DFT results

RuO4 adsorbed on a full inhibitor layer of butanoic acid (bound by nPrCOOH + OH* → C4H7O2* + H2O; 3.4 per nm²), less one molecule per cell, on amorphous SiO2 with 4.1 OH per nm² (1.45 nm² cell, gas at 10 Pa) was studied in transition-state theory on r²SCAN+rVV10 (remark: not checked against measurements; one patch of a glass that a learned potential made; the slab has a lower form; with estimated vibrations), where its log10 of the equilibrium fractional coverage by the intact molecule at 250 °C, ignoring reactions equals -6.7.
Within transition-state theory on r²SCAN+rVV10, (1-ethyl-1,4-cyclohexadiene)(ethylbenzene)ruthenium adsorbed on a full inhibitor layer of aniline (bound by aniline → C6H6N* + ½ H2; 1.9 per nm²), less one molecule per cell, on clean Ru(0001) surface (lateral cell area 1.57 nm², under 10 Pa of gas) (remark: not checked against measurements; with estimated vibrations) is found to have a log10 of the equilibrium fractional coverage by the intact molecule at 250 °C, ignoring reactions of 0.0.
Within transition-state theory on rev-vdW-DF2//r²SCAN+rVV10, HfI4 adsorbed on a full inhibitor layer of acetic acid (bound by AcOH + NH2* → C2H3O2* + NH3; 4.3 per nm²) on amorphous Si3N4, surface groups: 4.3 NH2/nm² + 4.3 NH/nm² (lateral cell area 1.16 nm², under 10 Pa of gas) (remark: not checked against measurements; one patch of a glass that a learned potential made; the slab has a lower form; with estimated vibrations) is found to have a log10 of the equilibrium fractional coverage by the intact molecule at 250 °C, ignoring reactions of -4.9.
HfCl4 adsorbed on a full inhibitor layer of trichloro(propyl)silane (bound by Si(nPr)Cl3 → SiC3H7* + 3 Cl*; 1.3 per nm²) on clean W(110) surface (lateral cell area 1.48 nm², under 10 Pa of gas) was studied in transition-state theory on optB88-vdW//r²SCAN+rVV10 (remark: not checked against measurements; with estimated vibrations), where its log10 of the equilibrium fractional coverage by the intact molecule at 250 °C, ignoring reactions equals -5.3.
Within transition-state theory on optB88-vdW//r²SCAN+rVV10, H2O adsorbed on a full inhibitor layer of acetic acid (bound by AcOH + OH* → C2H3O2* + H2O; 5.4 per nm²) on amorphous Al2O3 with 7.2 OH/nm² (lateral cell area 1.11 nm², under 10 Pa of gas) (remark: r2SCAN+rVV10 missed its lab check on layers' densities and losses; one patch of a glass that a learned potential made; the slab has a lower form) is found to have a log10 of the equilibrium fractional coverage by the intact molecule at 250 °C, ignoring reactions of -4.1.